Calculations on Ru₇Rh₃ [P3m1] with DFT (PBEsol) yield a computed band gap E_g of 0.00 eV.